{"compound": "MgNiP2O7", "space_group": "C2", "method": "r2SCAN+U", "mass per unit volume [g/cm³]": 3.66, "ΔE vs. competing phases [meV/atom]": 7}
{"compound": "PON (phosphorus oxynitride)", "space_group": "P4_1", "method": "DFT-r2SCAN", "mass per unit volume [g/cm³]": 2.76, "ΔE vs. competing phases [meV/atom]": 16, "cohesion energy [eV per atom]": 4.92}
{"compound": "K3O12RbTa4", "space_group": "Im-3m", "method": "DFT-r2SCAN", "mass per unit volume [g/cm³]": 7.23, "ΔE vs. competing phases [meV/atom]": 7, "cohesion energy [eV per atom]": 6.36}
{"compound": "Al3LiSi6", "space_group": "Pmma", "method": "DFT-r2SCAN", "mass per unit volume [g/cm³]": 2.31, "ΔE vs. competing phases [meV/atom]": 60, "cohesion energy [eV per atom]": 4.05, "total density of states (TDOS) at EF [per eV per atom]": 0.13}